Crystal	Space group	Method	Volume per atom [Å³ per atom]
Fe11Si	Cmmm	DFT-r2SCAN	11.6